PBEsol ΔSCF on HSE06 geometries predicts that an Al atom (bonded to 3 N at 1.86 Å; 2.1 Å from the defect's centre; 0.9 Å into the Al0.25Ga0.75N from the interface at the N face (000-1) of GaN) at an N vacancy (charge +1; 1.6 Å into the Al0.25Ga0.75N from the interface at the N face (000-1) of GaN) in a stack of Al<sub>0.25</sub>Ga<sub>0.75</sub>N grown pseudomorphically on GaN(0001) (remark: atoms' shifts narrowly missed their lab check; one small model of the interface; the alloy is an ordered stand-in; the frozen core made Al's shifts 12% off in test molecules) has a XPS binding-energy shift of Al 2p from the same atom's defect-free value of 0.72 eV, a ΔE<sub>B</sub>^initial(Al 2p) vs. the same atom without the defect of 1.07 eV and an Al 2p chemical shift due to final-state effects, relative to the same atom in the defect-free system of -0.35 eV.

HSE06 ΔSCF on r2SCAN geometries gives the (F<sub>O</sub>–Hf<sub>Al</sub>) defect complex in α-alumina (charge -2, atom: Al with 1 F at 1.82 Å and 5 O at 1.96 to 2.10 Å, 1.8 Å from the defect) (remark: such values missed their lab check, which had only other elements) a ΔE<sub>B</sub>(Al 2p) relative to the perfect crystal of -1.85 eV.

r2SCAN ΔSCF gives Al on Y's site next to N on O's site in cubic Y2O3 (space group Ia-3) (charge +3, on the Y site with 6 O at 2.25 to 2.33 Å, atom: Al with 3 O at 1.76 to 1.78 Å and 1 N at 1.91 Å, part of the defect) (remark: such values missed their lab check, which had only other elements) a ΔE<sub>B</sub>(Al 2p) relative to Al_Y (q = 0) of 0.33 eV, an initial-state contribution to the Al 2p core-level shift relative to substitutional Al on the Y site in charge state 0 of 0.36 eV and a final-state contribution to the Al 2p core-level shift relative to Al on the Y site in charge state 0 of -0.03 eV.

PBEsol ΔSCF on r2SCAN geometries gives an Al atom (bonded to 11 Ti at 2.81 to 2.97 Å; 3.1 Å from the defect's centre; 4.1 Å into the electrode from the electrode's other outer plane) at a Ti vacancy (4.1 Å into the electrode from the electrode's outer plane) in a stack of monoclinic HfO2(001) between Ti3AlC(001) electrodes (remark: atoms' shifts narrowly missed their lab check; one small model of the interface; the stack's own moments are left out; the frozen core made Al's shifts 12% off in test molecules) an Al 2p core-level shift relative to the mean binding energy inside the defect-free electrode of -0.15 eV, an initial-state (IS) core-level shift ΔE<sub>IS</sub> of Al 2p, with the mean binding energy inside the electrode of the defect-free system taken as zero of -0.11 eV and a final-state shift ΔE<sub>final</sub>(Al 2p) from the defect-free electrode-interior average of -0.04 eV.